DFT results

Al at the Σ9 (114)[1-10] symmetric tilt grain boundary in bcc Mo (substituting for Mo 1.3 Å from the boundary plane, one solute atom per 0.84 nm²) was studied in r2SCAN (remark: this method missed its lab check), where its segregation energy from a substitutional site in bulk Mo (negative if bound) equals 0.04 eV.